DFT results

Formula & Theory & Ta-Br distance to the leaving ligand in the reactant [Å] & Total Wiberg-Mayer bond order to the leaving ligand & Relaxed force constant of the bond that breaks [N/m] & Bader charge on the leaving ligand in the reactant [e] & Electronic dissociation energy to unrelaxed fragments [kJ/mol] \\
\hline
gas-phase reaction TaF4Br → TaF4 + Br & PBE0-D3(BJ) & 2.411 & 1.11 & 230 & -0.47 & 421 \\